When a surface Si atom (bonded to 4 O, and to O of the adsorbate; 1.4 Å below the adsorbate-free surface's top heavy atom) beside intact adsorbed RuO4 on amorphous SiO2 after drying, with 1.4 free OH/nm² and exposed, strained Si centers (at a coverage of 0.69/nm²) is calculated with r2SCAN+rVV10 (remark: one small patch, and a learned potential made the glass; the surface is metastable, as it has a lower form), the shortest Si-O bond distance is 1.66 angstrom, the length of the longest silicon–oxygen bond is 1.94 angstrom and the Si–O bond length to the adsorbate is 1.75 angstrom.